DFT results

crystal, symmetry, theory, result
Li4BaBi2, R-3m, r2SCAN+rVV10, net magnetic moment 0.00 μB per atom
Hf2MoIn, P4/mmm, "PBEsol+DMFT at 600 K with a fixed double counting, paramagnetic", "paramagnet's gap by DMFT 0.0 eV; mass enhancement by DMFT 1.04; electronic heat capacity coefficient γ by DMFT, per formula unit 5.6 mJ/(mol K²); largest instantaneous local moment along one axis by DMFT 1.68 μB; paramagnet's largest lasting local moment along one axis by DMFT 0.08 μB"